1. (101)-oriented α-cristobalite SiO2 with single ≡Si–OH groups at a surface concentration of 4.9 nm⁻², MoOCl4 adsorbed, 1.63 nm² cell, gas at 10 Pa: transition-state theory on optB88-vdW//r2SCAN+rVV10 (remark: not checked against measurements) log10 θ_eq of the intact molecule at 250 °C, neglecting reactions -4.8